Simulation summary

At the r2SCAN level, Na substituting for As in Cu3AsS4 in I-42m (1 in 4) shows an electronic DOS in a window of about ±0.4 eV centered on the Fermi energy of 0.486 states/eV per atom.